First-principles data

GGA-PBEsol predicts that Fe2CoNi2 [I4mm] has an a-axis lattice constant of 2.906 angstrom, a lattice parameter c of 12.93 angstrom, a D_calc of 8.761 g/cm^3 and a mean nearest-neighbor separation of 2.394 angstrom.
GGA-PBE predicts that InGaAlAs3 [Imm2, No. 44] has a mean atomic volume of 25.5 Å³/atom.
r²SCAN predicts that ordered Ge0.25Si0.75O2 [C2/m, No. 12] has a hole effective mass mh* harmonically averaged over directions of 1.257 m0.
RPBE predicts that a sheet of SnSeS (+3% biaxial strain in its plane) has an E_strain of 16.18 meV atom⁻¹ and an average in-plane stress σ2D (+ tensile, − compressive) of 1.951 N/m.
GGA-PBEsol predicts that CoZnO3 [R-3] (+0.5% uniaxial strain along [0001]) has a net spin moment of 0.20 μB/atom.
GGA-PBE predicts that Hf3ZrO8 [P1] (-1.5% biaxial strain in the (001) plane) has a hole effective mass mh* harmonically averaged over directions of 2.110 m0, an E_strain of 7.210 meV atom⁻¹ and a mean in-plane stress σ∥ (positive = tensile) of -6.471 GPa.
SevenNet-0+D3(BJ) (machine-learned potential) predicts that NaSbS3 [R3c, No. 161] has a lowest zone-center optical phonon frequency (negative if imaginary) of 62.23 cm⁻¹.
r2SCAN+rVV10 gives TiSiCSn [R3m, No. 160] a density of states N(E) averaged over approximately EF ± 0.2 eV of 0.469 states/eV per atom, a degree of spin polarisation around EF of 3.82 % and a maximum local spin moment of 0.575 μ_B.